[TASK on r²SCAN geometries] InGaZnO4 (R3m) with Al on 4% of the Zn sites (4.9×10²⁰ cm⁻³), crystal with Ga and Zn in separate layers, periodic array of neutral dopants, at the undoped r2SCAN lattice, no spin-orbit coupling (remark: the same calculation in HSE06 missed its lab check): calculated band gap change of the undoped host at the same electron concentration in a jellium background = -0.011 eV, increase in the absorption threshold energy on adding the same number of electrons to the undoped host in jellium = 0.714 eV, m*e,opt of the undoped host at matched carrier density with jellium compensation = 0.367 m_0, Drude plasma frequency of the pristine host with the same electron concentration and a uniform compensating background = 1.36 eV
[HSE06 on r²SCAN geometries] InGaZnO4 (space group R3m) doped with 3.1×10²¹ cm⁻³ H on 6.25% of the O sites, crystal with Ga and Zn in separate layers, periodic array of neutral dopants, site beside 1 Ga and 3 Zn, at the undoped r2SCAN lattice, no spin-orbit coupling (remark: this method missed its lab check): calculated band gap change of the undoped host at the same electron concentration in a jellium background = -0.244 eV, increase in the absorption threshold energy on adding the same number of electrons to the undoped host in jellium = 1.878 eV, m*e,opt of the undoped host at matched carrier density with jellium compensation = 0.610 m_0, Drude plasma frequency of the pristine host with the same electron concentration and a uniform compensating background = 2.63 eV
[TASK on r²SCAN geometries] bulk Si (Fd-3m) containing In_Si defects at a site fraction of 1.56% (7.7×10²⁰ cm⁻³), periodic neutral impurities, r2SCAN lattice of the undoped host, spin-orbit coupling neglected (remark: the same calculation in HSE06 missed its lab check): calculated hole-induced band gap change in the pristine host (jellium model, equal carrier density) = 0.017 eV, optical effective mass for the same hole doping modelled by a uniform neutralising background instead of dopants = 0.333 m_0, bare plasma frequency ωp of the pristine host at equal hole density in a uniform neutralising background = 1.79 eV
[DFT (r2SCAN)] bulk Ge (Fd-3m) containing P_Ge defects at a site fraction of 0.781% (3.4×10²⁰ cm⁻³), periodic neutral impurities, r2SCAN lattice of the undoped host, spin-orbit coupling neglected, conduction band minimum taken at the L point (remark: the same calculation in HSE06 missed its lab check; the band edge that is followed isn't the host's outermost in this method): calculated band gap change of the undoped host at the same electron concentration in a jellium background = -0.003 eV
[HSE06 on r²SCAN geometries] Te-substituted GaAs (F-43m, As-site dopant fraction 6.25%, dopant concentration 1.4×10²¹ cm⁻³), periodic neutral impurities, r2SCAN lattice of the undoped host, spin-orbit coupling neglected (remark: this method missed its lab check): calculated band gap change of the undoped host at the same electron concentration in a jellium background = -0.014 eV
[TASK on r²SCAN geometries] F-43m InAs host with cadmium incorporated at 3.7% of the indium lattice positions (6.6×10²⁰ cm⁻³), periodic impurity array (q = 0), undoped r2SCAN+rVV10 latt. params., w/o SOC (remark: the same calculation in HSE06 missed its lab check): calculated hole-induced band gap change in the pristine host (jellium model, equal carrier density) = 0.014 eV, optical band gap widening (undoped host, same hole concentration, jellium background) = 0.416 eV, optical effective mass for the same hole doping modelled by a uniform neutralising background instead of dopants = 0.467 m_0, bare plasma frequency ωp of the pristine host at equal hole density in a uniform neutralising background = 1.39 eV
[TASK on r²SCAN geometries] F-43m InAs host with carbon incorporated at 3.12% of the arsenic lattice positions (5.6×10²⁰ cm⁻³), periodic impurity array (q = 0), undoped r2SCAN+rVV10 latt. params., w/o SOC (remark: the same calculation in HSE06 missed its lab check): calculated hole-induced band gap change in the pristine host (jellium model, equal carrier density) = 0.012 eV, optical band gap widening (undoped host, same hole concentration, jellium background) = 0.376 eV, optical effective mass for the same hole doping modelled by a uniform neutralising background instead of dopants = 0.462 m_0, bare plasma frequency ωp of the pristine host at equal hole density in a uniform neutralising background = 1.29 eV
[HSE06 on r²SCAN geometries] beta-Ga2O3 (C2/m) containing 1.6×10²¹ iodine atoms per cubic centimeter in place of 2.78% of its oxygen atoms, periodic array of neutral dopants, site beside 3 Ga (1 of them tetrahedral), at the undoped r2SCAN lattice, no spin-orbit coupling (remark: this method missed its lab check; forms that distort the whole host were lower): calculated band gap change of the undoped host at the same electron concentration in a jellium background = -0.168 eV, increase in the absorption threshold energy on adding the same number of electrons to the undoped host in jellium = 1.290 eV, m*e,opt of the undoped host at matched carrier density with jellium compensation = 0.450 m_0, Drude plasma frequency of the pristine host with the same electron concentration and a uniform compensating background = 2.20 eV
[r²SCAN on r²SCAN+rVV10 geometries] 2H-WS2 (P63/mmc) with Nb on 4.17% of the W sites (7.7×10²⁰ cm⁻³), bulk layered crystal, periodic array of neutral dopants, at the undoped r2SCAN+rVV10 lattice, no spin-orbit coupling (remark: the same calculation in HSE06 missed its lab check): calculated hole-induced band gap change in the pristine host (jellium model, equal carrier density) = 0.009 eV, optical effective mass for the same hole doping modelled by a uniform neutralising background instead of dopants = 0.794 m_0, bare plasma frequency ωp of the pristine host at equal hole density in a uniform neutralising background = 1.15 eV
[TASK on r²SCAN geometries] F-43m InAs host with tellurium incorporated at 3.7% of the arsenic lattice positions (6.6×10²⁰ cm⁻³), periodic impurity array (q = 0), undoped r2SCAN+rVV10 latt. params., w/o SOC (remark: the same calculation in HSE06 missed its lab check): calculated band gap change of the undoped host at the same electron concentration in a jellium background = -0.023 eV
[HSE06 on r²SCAN geometries] P42/mnm phase of SnO2 in which fluorine substitutes for 1.56% of the oxygen atoms (8.6×10²⁰ dopants per cm³), periodic neutral impurities, r2SCAN lattice of the undoped host, spin-orbit coupling neglected (remark: this method missed its lab check): calculated band gap change of the undoped host at the same electron concentration in a jellium background = -0.086 eV, increase in the absorption threshold energy on adding the same number of electrons to the undoped host in jellium = 1.238 eV, m*e,opt of the undoped host at matched carrier density with jellium compensation = 0.354 m_0, Drude plasma frequency of the pristine host with the same electron concentration and a uniform compensating background = 1.83 eV
[LAK on r²SCAN geometries] β-Ga2O3 (C2/m) with Br on 5.56% of the O sites (3.2×10²¹ cm⁻³), periodic array of neutral dopants, site beside 3 Ga (1 of them tetrahedral), at the undoped r2SCAN lattice, no spin-orbit coupling (remark: the same calculation in HSE06 missed its lab check; forms that distort the whole host were lower): calculated band gap change of the undoped host at the same electron concentration in a jellium background = -0.023 eV, increase in the absorption threshold energy on adding the same number of electrons to the undoped host in jellium = 1.880 eV, m*e,opt of the undoped host at matched carrier density with jellium compensation = 0.585 m_0, Drude plasma frequency of the pristine host with the same electron concentration and a uniform compensating background = 2.73 eV
[HSE06 on r²SCAN geometries] F-43m InAs host with magnesium incorporated at 3.7% of the indium lattice positions (6.6×10²⁰ cm⁻³), periodic impurity array (q = 0), undoped r2SCAN+rVV10 latt. params., w/o SOC (remark: this method missed its lab check): calculated hole-induced band gap change in the pristine host (jellium model, equal carrier density) = -0.012 eV, optical band gap widening (undoped host, same hole concentration, jellium background) = 0.408 eV, optical effective mass for the same hole doping modelled by a uniform neutralising background instead of dopants = 0.455 m_0, bare plasma frequency ωp of the pristine host at equal hole density in a uniform neutralising background = 1.41 eV
[DFT (r2SCAN)] Ge (Fd-3m) with B on 0.463% of the Ge sites (2.0×10²⁰ cm⁻³), periodic array of neutral dopants, at the undoped r2SCAN lattice, no spin-orbit coupling, conduction band edge taken at L (remark: the same calculation in HSE06 missed its lab check; the band edge that is followed isn't the host's outermost in this method): calculated hole-induced band gap change in the pristine host (jellium model, equal carrier density) = 0.002 eV
[HSE06 on r²SCAN geometries] F-43m InP host with silicon incorporated at 3.7% of the phosphorus lattice positions (7.3×10²⁰ cm⁻³), periodic impurity array (q = 0), undoped r2SCAN+rVV10 latt. params., w/o SOC (remark: this method missed its lab check): calculated hole-induced band gap change in the pristine host (jellium model, equal carrier density) = -0.012 eV, optical band gap widening (undoped host, same hole concentration, jellium background) = 0.377 eV, optical effective mass for the same hole doping modelled by a uniform neutralising background instead of dopants = 0.496 m_0, bare plasma frequency ωp of the pristine host at equal hole density in a uniform neutralising background = 1.42 eV
[HSE06 on r²SCAN geometries] Al-doped Si3Ge (P-4m2, 1.5×10²¹ cm⁻³, 4.17% of Si sites substituted), ordered alloy, periodic array of neutral dopants, site beside 2 Si and 2 Ge, at the undoped r2SCAN lattice, site symmetry mm2, no spin-orbit coupling (remark: this method missed its lab check; another form is close in energy, and other methods may prefer it): calculated hole-induced band gap change in the pristine host (jellium model, equal carrier density) = -0.002 eV, optical effective mass for the same hole doping modelled by a uniform neutralising background instead of dopants = 0.374 m_0, bare plasma frequency ωp of the pristine host at equal hole density in a uniform neutralising background = 2.36 eV
[TASK on r²SCAN geometries] 3C-SiC (F-43m) with N on 1.56% of the C sites (7.6×10²⁰ cm⁻³), periodic array of neutral dopants, at the undoped r2SCAN lattice, no spin-orbit coupling (remark: the same calculation in HSE06 missed its lab check): calculated band gap change of the undoped host at the same electron concentration in a jellium background = -0.023 eV, m*e,opt of the undoped host at matched carrier density with jellium compensation = 0.321 m_0, Drude plasma frequency of the pristine host with the same electron concentration and a uniform compensating background = 1.80 eV
[LAK on r²SCAN+rVV10 geometries] W-site-doped 2H-WSe2 (P63/mmc) with an atomic ratio V/(W + V) of 2% (3.2×10²⁰ cm⁻³), bulk layered structure, periodically repeated neutral impurities, r2SCAN+rVV10 lattice of the pure host, spin-orbit coupling not included (remark: the same calculation in HSE06 missed its lab check): calculated hole-induced band gap change in the pristine host (jellium model, equal carrier density) = 0.001 eV
[TASK on r²SCAN geometries] β-Ga2O3 (C2/m) with Hf on 1.67% of the Ga sites (6.3×10²⁰ cm⁻³), periodic array of neutral dopants, site beside 6 O, at the undoped r2SCAN lattice, no spin-orbit coupling (remark: the same calculation in HSE06 missed its lab check): calculated band gap change of the undoped host at the same electron concentration in a jellium background = -0.024 eV, increase in the absorption threshold energy on adding the same number of electrons to the undoped host in jellium = 0.761 eV, m*e,opt of the undoped host at matched carrier density with jellium compensation = 0.405 m_0, Drude plasma frequency of the pristine host with the same electron concentration and a uniform compensating background = 1.47 eV
[DFT (r2SCAN)] GaAs (F-43m) with Ge on 6.25% of the As sites (1.4×10²¹ cm⁻³), periodic array of neutral dopants, at the undoped r2SCAN lattice, no spin-orbit coupling (remark: the same calculation in HSE06 missed its lab check): calculated hole-induced band gap change in the pristine host (jellium model, equal carrier density) = 0.012 eV, optical band gap widening (undoped host, same hole concentration, jellium background) = 0.650 eV, optical effective mass for the same hole doping modelled by a uniform neutralising background instead of dopants = 0.439 m_0, bare plasma frequency ωp of the pristine host at equal hole density in a uniform neutralising background = 2.08 eV
[LAK on r²SCAN geometries] Fd-3m silicon host with aluminum impurities at 3.12% occupancy of the Si site (1.5×10²¹ cm⁻³), periodic neutral impurities, r2SCAN lattice of the undoped host, spin-orbit coupling neglected (remark: the same calculation in HSE06 missed its lab check): calculated hole-induced band gap change in the pristine host (jellium model, equal carrier density) = 0.032 eV, optical effective mass for the same hole doping modelled by a uniform neutralising background instead of dopants = 0.411 m_0, bare plasma frequency ωp of the pristine host at equal hole density in a uniform neutralising background = 2.28 eV
[TASK on r²SCAN geometries] 4H-SiC:Ga (P63mc, [Ga] = 1.3×10²¹ cm⁻³, 2.78% of Si sites), periodic neutral impurity centers of 3m symmetry, hexagonal site with a first shell of 4 C, pristine r2SCAN lattice vectors, non-SOC calculation (remark: the same calculation in HSE06 missed its lab check; another form is close in energy, and other methods may prefer it): calculated hole-induced band gap change in the pristine host (jellium model, equal carrier density) = 0.035 eV, optical effective mass for the same hole doping modelled by a uniform neutralising background instead of dopants = 1.02 m_0, bare plasma frequency ωp of the pristine host at equal hole density in a uniform neutralising background = 1.35 eV
[TASK on r²SCAN geometries] 4H-SiC (space group P6₃mc) with 0.781% of the Si atoms replaced by P (3.8×10²⁰ cm⁻³), periodically repeated neutral dopants, k site coordinated by 4 C, r2SCAN lattice constants of the pristine host, site symmetry 3m, no SOC (remark: the same calculation in HSE06 missed its lab check; another form is close in energy, and other methods may prefer it): calculated band gap change of the undoped host at the same electron concentration in a jellium background = -0.010 eV, m*e,opt of the undoped host at matched carrier density with jellium compensation = 0.390 m_0, Drude plasma frequency of the pristine host with the same electron concentration and a uniform compensating background = 1.16 eV
[HSE06 on r²SCAN geometries] cubic SiC (3C, F-43m) with 3.12% of the carbon atoms replaced by nitrogen (1.5×10²¹ cm⁻³), periodic neutral impurities, r2SCAN lattice of the undoped host, spin-orbit coupling neglected (remark: this method missed its lab check): calculated band gap change of the undoped host at the same electron concentration in a jellium background = -0.052 eV, m*e,opt of the undoped host at matched carrier density with jellium compensation = 0.358 m_0, Drude plasma frequency of the pristine host with the same electron concentration and a uniform compensating background = 2.41 eV